DFT results

- L12 Al3Sc Σ5 (310)[001] symmetric tilt boundary with Co replacing Al, 0.95 solute atoms per nm²: RPBE (remark: not checked against measurements) segregation energy from the same sort of site in bulk Al3Sc (negative if bound) at the most stable site -1.28 eV